When calcium peroxide in Pa3̄ is calculated with DFT (r2SCAN), the volume per atom is 13.3 A^3/atom.
We ran rev-vdW-DF2 on Ta2Se3Te in P-6m2 and found that its density of states within about 0.4 eV of the Fermi energy is 0.758 states/eV per atom.
We ran r²SCAN+SOC on a neutral missing Zn atom (v_Zn) (site 2 of 4) in SrCa₃Zn₈ in P3m1 (36-atom cell) and found that its density of states within about 0.4 eV of the Fermi energy is 0.465 states/eV per atom.
When Zr on the Gd site (Zr_Gd) in pyrochlore gadolinium titanate (1 in 8) is calculated with DFT (PBEsol), the a is 10.13 Å, the doped-site bond distance d_avg, averaged over the 2 nearest neighbours is 2.058 Å and the change in average atomic volume is 0.145 %.